DFT results

Ag7Cu2 (P-1), (100) surface, 14.4 Å film / PBEsol / nearest-neighbor distance averaged over all atoms 2.676 Å / slab thickness d between the centres of the outermost atoms 13.69 Å / shortest interatomic contact 2.596 Å
Ca$_{4}$PdAg (P4/mcc), (101) facet, film 9.5 angstroms in thickness / r²SCAN / nearest-neighbor distance averaged over all atoms 2.950 Å / slab thickness d between the centres of the outermost atoms 8.170 Å / shortest interatomic contact 2.814 Å
Rb$_{2}$TeO$_{2}$F$_{4}$ (I4/m), (101) facet, film 15.3 angstroms in thickness / HSE06 / nearest-neighbor distance averaged over all atoms 2.112 Å / slab thickness d between the centres of the outermost atoms 13.37 Å / shortest interatomic contact 1.797 Å
Mo$_{3}$VSe$_{7}$Te (Cm), two-dimensional crystal, 1-layer slab / r2SCAN+D3(BJ) / nearest-neighbor distance averaged over all atoms 2.515 Å / vertical height h between the lowest and highest atoms 3.521 Å / unit cell dimension a 6.674 Å / cell length b 11.56 Å
Pd$_{3}$Au$_{4}$Cu (C2/m), (010) facet, film 8.0 angstroms in thickness / r²SCAN / nearest-neighbor distance averaged over all atoms 2.732 Å / slab thickness d between the centres of the outermost atoms 6.114 Å / shortest interatomic contact 2.660 Å
Nb$_{5}$IrRh$_{4}$ (P4/mmm), (101) facet, film 5.6 angstroms in thickness / r²SCAN / nearest-neighbor distance averaged over all atoms 2.638 Å / slab thickness d between the centres of the outermost atoms 4.846 Å / shortest interatomic contact 2.580 Å
VMoSi, (10$\bar{1}$0)-oriented film, about 12 Å thick, orientation given in the ordered crystal's axes, with hafnium in place of the outermost vanadium / PBEsol / nearest-neighbor distance averaged over all atoms 2.461 Å / vertical height h between the lowest and highest atoms 9.846 Å / first-neighbor distance from a substitutional site to the film's host atoms 2.578 Å
AgCu$_{3}$ (P4/mmm), (110) facet, film 7.6 angstroms in thickness / r²SCAN / nearest-neighbor distance averaged over all atoms 2.499 Å / slab thickness d between the centres of the outermost atoms 6.080 Å / shortest interatomic contact 2.396 Å
Ta$_{3}$Ru$_{4}$Al (P4/mmm), (110) facet, film 8.6 angstroms in thickness / r²SCAN / nearest-neighbor distance averaged over all atoms 2.597 Å / slab thickness d between the centres of the outermost atoms 6.854 Å / shortest interatomic contact 2.491 Å
BaLaPd2Sb2 (P-3m1), (11-20) surface, 6.8 Å film / r²SCAN / nearest-neighbor distance averaged over all atoms 2.873 Å / slab thickness d between the centres of the outermost atoms 4.950 Å / shortest interatomic contact 2.626 Å
RhCoNiAl$_{3}$ (P4mm), (110) facet, film 6.2 angstroms in thickness / PBEsol / nearest-neighbor distance averaged over all atoms 2.445 Å / slab thickness d between the centres of the outermost atoms 4.318 Å / shortest interatomic contact 2.349 Å
TeO2 (Fdd2), (010) surface, 7.9 Å film / HSE06 / nearest-neighbor distance averaged over all atoms 1.851 Å / slab thickness d between the centres of the outermost atoms 5.683 Å / shortest interatomic contact 1.790 Å
Fe$_{2}$CoPtNi$_{2}$ (P4mm), (110) facet, film 3.6 angstroms in thickness / PBEsol / nearest-neighbor distance averaged over all atoms 2.390 Å / slab thickness d between the centres of the outermost atoms 1.931 Å / shortest interatomic contact 2.342 Å
Sc$_{3}$HfC$_{2}$Sb$_{2}$ (P3m1), (11$\bar{2}$0) facet, film 6.7 angstroms in thickness / r²SCAN / nearest-neighbor distance averaged over all atoms 2.329 Å / slab thickness d between the centres of the outermost atoms 5.790 Å / shortest interatomic contact 2.118 Å
SbSeCl (C2/m), two-dimensional crystal, 4-layer-thick film / HSE06+D3 / nearest-neighbor distance averaged over all atoms 2.664 Å / vertical height h between the lowest and highest atoms 22.23 Å / average spacing between adjacent layers 6.289 Å
Ti$_{5}$Co$_{4}$Cu (P4/mmm), (110) facet, film 8.3 angstroms in thickness / r²SCAN (remark: doubtful) / nearest-neighbor distance averaged over all atoms 2.488 Å / slab thickness d between the centres of the outermost atoms 6.537 Å / shortest interatomic contact 2.387 Å